First-principles data

compound; space group; theory; calculated energy band gap [eV]; measured
monoclinic B4C (boron carbide); Cm, No. 8; HSEsol; 3.76; B4C (R-3m): band gap = 2.09 eV (optical measurements)